Simulation summary

Al$_2$CoLi$_2$Si in P$\bar{3}$m1, no. 164 / r2SCAN / ΔE$_f$ -0.18 eV per atom
KLi$_5$Sb$_2$ in R$\bar{3}$m, no. 166 / r2SCAN / ΔE$_f$ -0.69 eV per atom
MgTi2Ir2Sn2 in I-42d / r2SCAN / ΔE$_f$ -0.69 eV per atom
IScTe in F$\bar{4}$3m, no. 216 / r²SCAN+D4 / ΔE$_f$ -1.42 eV per atom
ClF$_{13}$Sr$_7$ in P$\bar{6}$, no. 174 / r2SCAN / ΔE$_f$ -4.11 eV per atom
Ca3Bi2Ti3O12 in Ia-3d / r2SCAN / ΔE$_f$ -2.83 eV per atom
CdSSeZn in Pmm2, no. 25 / HSE06 / ΔE$_f$ -0.82 eV per atom
Os$_2$Si$_2$Y in I4/mmm, no. 139 / r2SCAN / ΔE$_f$ -0.78 eV per atom
H$_7$LaPd$_2$ in P4/mmm, no. 123 / PBE / ΔE$_f$ -0.17 eV per atom
HfSSe in P3m1, no. 156 / r²SCAN+rVV10 / ΔE$_f$ -1.67 eV per atom
Fe2CoRh in Fm-3m / PBE / ΔE$_f$ -0.02 eV per atom
copper(I) tetraiodomercurate(II) (Cu$_2$HgI$_4$) in I$\bar{4}$, no. 82 / r²SCAN+D4 / ΔE$_f$ -0.25 eV per atom
BiN$_2$Th$_2$ in I4/mmm, no. 139 / PBEsol / ΔE$_f$ -1.56 eV per atom
HgPbBi in P3m1 / LDA / ΔE$_f$ 0.05 eV per atom
BC$_2$N in R3m, no. 160 / r2SCAN / ΔE$_f$ -0.41 eV per atom
palladium thiophosphate (Pd$_3$P$_2$S$_8$) in P$\bar{3}$m1, no. 164 / optB86b-vdW / ΔE$_f$ -0.32 eV per atom
SnTc$_2$U in Fm$\bar{3}$m, no. 225 / r2SCAN / ΔE$_f$ -0.13 eV per atom
AuLi$_6$Zn in Fm$\bar{3}$m, no. 225 / r2SCAN / ΔE$_f$ -0.20 eV per atom
B$_2$BaH$_4$O$_6$ in C2/m, no. 12 / r2SCAN / ΔE$_f$ -2.04 eV per atom
BIr$_3$Rh in R3m, no. 160 / r2SCAN / ΔE$_f$ -0.02 eV per atom
AlF$_6$HSr in C2, no. 5 / r2SCAN / ΔE$_f$ -3.47 eV per atom
Cs2WS4 in P3m1 / r²SCAN+rVV10 / ΔE$_f$ -1.11 eV per atom
GeRhV in Pnma, no. 62 / r2SCAN / ΔE$_f$ -0.53 eV per atom
Be$_2$O$_4$Ti in I$\bar{4}$2d, no. 122 / r2SCAN / ΔE$_f$ -2.99 eV per atom